Formula; Symmetry; Case; measured; Functional; Remark; Result
NbP(11-20); P-6m2, #187; 8.2 Å film; -; PBEsol; -; "average nearest-neighbor distance 2.472 angstrom; slab thickness d between the centres of the outermost atoms 6.535 angstrom; minimum nearest-neighbour distance 2.432 angstrom"
beta-GaN(110); -; 6.4 Å film; bulk GaN (zincblende, F-43m): band gap 3.23 eV (direct, modulated photoreflectance); PBE; -; calculated E_gap 1.52 eV
ordered In0.5Ga0.5S; P-3m1, #164; 2D slab, 3 layers; -; HSE06@PBE; doubtful; CBM depth below vacuum 4.27 eV
NbMo(100); Cmmm, #65; 6.5 Å film; -; PBE; -; "average nearest-neighbor distance 2.650 angstrom; slab thickness d between the centres of the outermost atoms 4.761 angstrom; minimum nearest-neighbour distance 2.628 angstrom"
ZrW2; I41/amd, #141; neutral V_Zr, under -2.4% of biaxial strain in the (001) plane, 24-atom cell, W-rich; -; PBE; -; ΔEf 5.64 eV
HfTaSe3Te; Pm, #6; -; -; r2SCAN+D3(BJ); -; electronic DOS in a window of about ±0.4 eV centered on the Fermi energy 0.398 states/eV per atom
LiYGa4(11-20); P-6m2, #187; 6.5 Å film; -; r2SCAN; doubtful: it includes the strain energy of another functional's geometry; specific surface energy 1.22 J/m2
C14 TaFe2; -; Sn_Ta, 1 in 12; -; PBE; doubtful; total magnetization of the cell 28.78 μB